DFT results

Fe2GaO2(BO3) in Pbam, No. 55 / r2SCAN+U / avg. Bader vol. (Fe) 9.4 Å3 / avg. Bader vol. (Ga) 7.1 Å3 / avg. Bader vol. (B) 1.6 Å3 / avg. Bader vol. (O) 12.2 Å3
Ba2CuGa3Sn4 in P-4m2 / r2SCAN / avg. Bader vol. (Ba) 28.0 Å3 / avg. Bader vol. (Cu) 19.7 Å3 / avg. Bader vol. (Ga) 22.4 Å3 / avg. Bader vol. (Sn) 29.9 Å3
CeMg2Si2 in P4/mmm, No. 123 / r2SCAN / avg. Bader vol. (Ce) 22.7 Å3 / avg. Bader vol. (Mg) 8.0 Å3 / avg. Bader vol. (Si) 32.9 Å3
Ce2Rh6H in Fm-3m / r2SCAN / avg. Bader vol. (Ce) 16.0 Å3 / avg. Bader vol. (Rh) 16.4 Å3 / avg. Bader vol. (H) 2.9 Å3
Ta4Nb5In in P4/mmm, No. 123 / r2SCAN / avg. Bader vol. (Ta) 18.9 Å3 / avg. Bader vol. (Nb) 17.4 Å3 / avg. Bader vol. (In) 21.1 Å3
SnIr2Te6 in C2/m, No. 12 / r2SCAN+rVV10 / avg. Bader vol. (Sn) 23.2 Å3 / avg. Bader vol. (Ir) 20.9 Å3 / avg. Bader vol. (Te) 30.1 Å3
Y6Rh2Al in Immm / r2SCAN / avg. Bader vol. (Y) 21.2 Å3 / avg. Bader vol. (Rh) 31.8 Å3 / avg. Bader vol. (Al) 40.8 Å3
DyNiSn in P-62m / r2SCAN / avg. Bader vol. (Dy) 16.8 Å3 / avg. Bader vol. (Ni) 18.2 Å3 / avg. Bader vol. (Sn) 23.9 Å3